| Crystal | Method | Remark | Energy change of the surface reaction, each species adsorbed on its own [eV] |
|---|---|---|---|
| the reaction Mo(C2H5)F* → MoF* + C2H5* on Mo(110) | RPBE//rev-vdW-DF2 | this method puts whole depositions too far uphill | -0.03 |
| surface reaction SiCl3I_ads → SiCl2I_ads + Cl_ads on NiSi(111), Ni/Si termination | RPBE//rev-vdW-DF2 | not checked against measurements | -1.30 |